First-principles data

## initially clean Ru(0001) with 11.9 O atoms added per nm², recoil ejection of RuO from the surface, outward kick normal to the surface on all of RuO including shared ligands, 9 Ru-Ru, 2 Ru-O, 2 O-Ru bonds to the surface, Ru 1.20 Å below the highest atom, A = 0.76 nm², T = 0 K
r2SCAN molecular dynamics results
remark: not checked against measurements
outward kinetic energy left to the Ru once it has escaped (estimated after a recoil of 10.65 eV): 0.08 eV
outward kinetic energy left to the Ru once it has escaped (estimated after a recoil of 11.24 eV): 0.38 eV
outward kinetic energy left to the RuO once it has escaped (estimated after a recoil of 14.36 eV): 3.75 eV